- monoclinic (P21/c) HfO2 with Y on 12.5% of the cation sites and compensating vacancies on 3.12% of the O sites, with the dopants clustered on neighbouring sites, stress-free, Hf28Y4O62 cell: r²SCAN+rVV10 monoclinic angle 98.9 °, cell volume normalised by the number of cation sites 35.07 Å3
- monoclinic P21/c polymorph of ZrO2 doped with lanthanum (6.25% of metal sites, each cation plane normal to the polar phase's b axis filled before the adjacent one is started) and compensated by oxygen vacancies (1.56% of oxygen sites), Zr30La2O63 cell at its equilibrium lattice parameters: r²SCAN+rVV10 monoclinic angle 98.4 °, cell volume normalised by the number of cation sites 35.50 Å3
- Mo:ZrO2, monoclinic P21/c, with Mo on 6.25% and compensating vacancies on 3.12% of the cation sites, unstressed, disorder represented by a single Zr29Mo2O64 quasirandom cell: r²SCAN+rVV10 monoclinic angle 99.2 °, cell volume normalised by the number of cation sites 34.67 Å3
- monoclinic (P21/c) Hf0.5Zr0.5O2 with Y on 6.25% and Ti on 3.12% of cation sites and compensating vacancies on 1.56% of O sites, unstressed, disorder represented by a single Zr15Hf14Y2TiO63 quasirandom cell: r²SCAN+rVV10 monoclinic angle 99.2 °, cell volume normalised by the number of cation sites 34.90 Å3
- monoclinic P21/c Hf0.5Zr0.5O2 co-doped with Y (6.25%) and Ta (6.25%) on the cation sublattice, -2% biaxial strain relative to the polar phase's (001) plane, lowest-energy orientation for this phase, one Hf14Zr14Y2Ta2O64 SQS cell: r²SCAN+rVV10 monoclinic angle 97.9 °, cell volume normalised by the number of cation sites 33.80 Å3, mean in-plane stress (tensile positive) -9.8 GPa
- monoclinic (P21/c) ZrO2 with Ga on 6.25% of the cation sites and V on 6.25% of the cation sites, stress-free, one quasi-random Zr28Ga2V2O64 cell: r²SCAN+rVV10 monoclinic angle 98.3 °, cell volume normalised by the number of cation sites 34.76 Å3
- germanium-doped ZrO2, monoclinic P21/c polymorph, 6.25% cation-site doping, 0% biaxial strain relative to the polar phase's (001) plane, lowest-energy orientation for this phase, one Zr30Ge2O64 SQS cell: r²SCAN+rVV10 monoclinic angle 98.2 °, cell volume normalised by the number of cation sites 34.81 Å3, mean in-plane stress (tensile positive) 2.0 GPa
- monoclinic polymorph of HfO2 (space group P21/c), in-plane cell vectors of the polar phase's (101) plane scaled by -2% biaxial strain, own orientation of lowest energy: r²SCAN+rVV10 (remark: the monoclinic phase is strongly distorted) monoclinic angle 96.1 °, cell volume normalised by the number of cation sites 34.62 Å3, mean in-plane stress (tensile positive) -1.2 GPa